Calculated properties

monoclinic YAs₃O₉ (space group Cc)
functional: r2SCAN
electron effective mass: 0.65 m_e

monoclinic SrY₂Te₄ (strontium yttrium telluride) (space group P2/m)
functional: r2SCAN+rVV10
gap slope with pressure: -76.4 meV/GPa
calculated gap slope with log volume: 2.61 eV
calculated least direct gap slope with log volume: 2.61 eV
hydrostatic bulk modulus: 34.1 GPa

Tl3F4 (space group R-3m)
functional: r2SCAN
distance to the next valence band: 0.00 eV

tetragonal Zr-Nb-Mo compound ZrNb₂Mo (space group P4/mmm)
functional: r2SCAN
field gradient Vzz (Zr): -2.13 ×10²¹ V/m²
field gradient's asymmetry (Zr): 0.00
quadrupole coupling size (Zr): 9.06 MHz
highest NQR line (Zr): 2.72 MHz
field gradient Vzz (Nb): 2.23 ×10²¹ V/m²
field gradient's asymmetry (Nb): 0.00

monoclinic RbPuO₃Cl (space group P2₁/m)
functional: r2SCAN
electron density of states mass: 14 m_e
effective density of conduction states at 300 K: 1.3e+21 per cm³
distance to the next conduction band of its spin: 0.03 eV
hole mass: 32 m_e
hole density of states mass: 15 m_e
effective density of valence states at 300 K: 1.5e+21 per cm³

rhombohedral Rb₄CdSb₂ (rubidium cadmium antimonide) (space group R3̄m)
functional: r2SCAN+rVV10
field gradient Vzz (Cd): -28.0 ×10²¹ V/m²
field gradient's asymmetry (Cd): 0.00
field gradient Vzz (Sb): 16.6 ×10²¹ V/m²
field gradient's asymmetry (Sb): 0.00
quadrupole coupling size (Sb): 218 MHz
highest NQR line (Sb): 65.5 MHz

monoclinic CaPtSi (calcium platinum silicide) (space group P2₁/c)
functional: r2SCAN
bulk modulus: 65 GPa

tetragonal Mg-Cu-Au compound Mg₄CuAu (space group I422)
functional: r2SCAN
shear modulus: 24.5 GPa
Young's modulus: 65.3 GPa
Poisson ratio: 0.33
density: 5.25 g/cm³
hydrostatic bulk modulus: 65.5 GPa
universal anisotropy index: 3.0

C4H10Cl4NbS2 (space group P21)
functional: r2SCAN+rVV10
effective density of valence states at 300 K: 1.2e+21 per cm³
distance to the next valence band of its spin: 0.00 eV
distance to the valence top of the other spin: 1.96 eV

orthorhombic SrAgScTe₃ (strontium silver scandium telluride) (space group Cmcm)
functional: r2SCAN+rVV10
distance to the next valence band: 0.04 eV

orthorhombic Na₂CoGeO₄ (space group Pmn2₁)
functional: r2SCAN+U
energy above hull: 28 meV/atom
density: 3.77 g/cm³

rhombohedral Sc₈CP₃S₄ (space group R3̄m)
functional: r2SCAN
plasma frequency: 4.23 eV
rms Fermi velocity: 6.19 ×10⁵ m/s
resistivity times mean free path: 17.6 ×10⁻¹⁶ Ω m²
lowest plasma frequency: 3.90 eV
highest plasma frequency: 4.39 eV
resistivity times mean free path along best axis: 16.6 ×10⁻¹⁶ Ω m²

spinel copper cobalt sulfide
functional: r2SCAN
states at the Fermi level per eV per atom of its element (Cu 3d): 0.46
states at the Fermi level per eV per atom of its element (Co 3d): 0.69
states at the Fermi level per eV per atom of its element (S 3p): 0.52

tetragonal Sr-In compound SrIn₄ (space group I4/mmm)
functional: r2SCAN
plasma frequency: 3.93 eV
rms Fermi velocity: 9.13 ×10⁵ m/s
resistivity times mean free path: 31.2 ×10⁻¹⁶ Ω m²
lowest plasma frequency: 2.59 eV
highest plasma frequency: 4.45 eV
resistivity times mean free path along best axis: 25.0 ×10⁻¹⁶ Ω m²

orthorhombic RbAg(HF₂)₂ (space group I222)
functional: r2SCAN shifted to the HSE06 gap
refractive index at long wavelengths: 1.46
electronic permittivity: 2.14
refractive index at 589 nm: 1.47
birefringence at long wavelengths: 0.024
birefringence at 589 nm: 0.024
Abbe number: 77

orthorhombic Cu-Zn-Al compound CuZnAl (space group Pnma)
functional: r2SCAN
volume: 14.9 Å³/atom

Sc2Au2Al (space group P4/mbm)
functional: r2SCAN
nearest neighbours (Sc–Au): 2.73 Å
nearest neighbours (Au–Al): 2.88 Å

orthorhombic LaPtAlGe (lanthanum platinum aluminum germanide) (space group Cmcm)
functional: r2SCAN
volume: 21.1 Å³/atom

Pm(SO4)F (space group Pnma)
functional: r2SCAN shifted to the HSE06 gap
refractive index at 589 nm (along a): 1.64
refractive index at 589 nm (along b): 1.61
refractive index at 589 nm (along c): 1.65

rhombohedral HgRhF₆ (mercury rhodium fluoride) (space group R3̄)
functional: r2SCAN
magnetic moment: 0.00 μB/atom

VFeNiPt (space group I-4m2)
functional: r2SCAN
states at Fermi level with spin-orbit coupling: 0.78 per eV per atom
cohesive energy with spin-orbit coupling: 5.06 eV/atom

Cr2OSe (space group P21/m)
functional: r2SCAN
distance to the next valence band of its spin: 0.01 eV

Fe-langasite Sr₃Fe₃TaSi₂O₁₄
functional: r2SCAN+U
electrons per atom (filled shells, O 2p): 5.2
band centre from the valence band top (filled shells, O 2p): -2.31 eV

triclinic C₂H₄Cl₂Pt (space group P1̄)
functional: r2SCAN+rVV10
electron mass (at 21° from a): 0.94 m_e
electron mass (at 21° from the normal to the ac plane): 2.9 m_e
electron mass (normal to the ab plane): 48 m_e